Simulation summary

r2SCAN gives the (100) surface plane of ordered AlP0.25As0.5Sb0.25 (I-42m) (5.7 Å thick film) a surface energy γ of 0.5 J m⁻².